First-principles data

With PBEsol ΔSCF on r2SCAN+rVV10 geometries, we obtain for a surface Al atom (bonded to 3 N, and to N of the adsorbate; level with the adsorbate-free surface's top heavy atom) beside intact adsorbed Hf(NEtMe)4 on bare AlN(10-10) (coverage 0.59 per nm²) (remark: its lab check passed, but had no case like this; partly dissociated, with a bond stretched by over 18%; its calibration, in a metal, may not carry over; at best metastable, as a reacted form is lower) an Al 2p3/2 core-level binding energy (CLBE, from the surface's pre-adsorption vacuum level, aligned to one measured peak) of 77.94 eV.